amorphous SiO2 with a surface OH density of 4.1 nm⁻², band of the O-H stretch of hydrogen-bonded OH bonded to Si (one mode per cell) at the reacting site after the step O-H* + (O)2MoCl3* → (O)3MoCl2* + HCl (earlier: MoCl5 binds at O-H and loses Cl as HCl, then the grafted group loses Cl as HCl to another O-H), supercell cross-section 1.5 nm² by r2SCAN+rVV10 (remark: such values missed their lab check in r2SCAN+rVV10; one small patch, and a learned potential made the glass; the product may have lower forms; rough for a hydrogen-bonded group) -> anharmonic wavenumber ν̃_anh (Morse approximation) 3448 cm-1
β-Si3N4(0001) surface terminated with 6.0 NH2 and 6.0 NH per nm², band of the N-H stretch of hydrogen-bonded NH2 bonded to Si (the lower in wavenumber of 2 such; one mode per cell) at the reacting site before the step N-Hf(NH2)(NMe2)2* + NH3 → N-Hf(NH2)2(NMe2)* + HNMe2 (earlier: Hf(NMe2)4 binds at N-H and loses NMe2 as HNMe2, then NH3 replaces the grafted group's NMe2 with NH2, releasing HNMe2), supercell cross-section 1.5 nm² by r2SCAN+rVV10 (remark: such values missed their lab check in r2SCAN+rVV10; rough for a hydrogen-bonded group) -> anharmonic wavenumber ν̃_anh (Morse approximation) 3098 cm-1